Calculated properties

Mo [Im-3m], Cu-Cu pair (Cu on Mo's site), 108-site supercell, 3.24 Å apart, on lattice sites 3.15 Å apart, sharing 4 host neighbours by DFT-r2SCAN → V_rel(pair) − ΣV_rel(isolated defects) -0.1 Å³, maximum displacement d_max of the host atoms 0.06 Å, Cu Bader charge -0.42 e, nearest Cu–Mo separation 2.73 Å, Cu off-site displacement 0.04 Å
Ru [#194], interstitial B paired with Ti substituting for Ru, 96-site supercell, 2.12 Å apart, sharing 2 host neighbours, B beside 5 Ru by DFT-r2SCAN → V_rel(pair) − ΣV_rel(isolated defects) -0.4 Å³, maximum displacement d_max of the host atoms 0.15 Å, Ti Bader charge 1.42 e, nearest Ti–Ru separation 2.52 Å, Ti off-site displacement 0.19 Å, B Bader charge -0.20 e
Rh [Fm-3m], Al-H pair (Al on Rh's site and interstitial H), 108-site supercell, 4.25 Å apart, sharing 1 host neighbour, H beside 6 Rh by DFT-r2SCAN → V_rel(pair) − ΣV_rel(isolated defects) -0.1 Å³, maximum displacement d_max of the host atoms 0.05 Å, Al Bader charge 2.07 e, nearest Al–Rh separation 2.65 Å, Al off-site displacement 0.00 Å, H Bader charge -0.08 e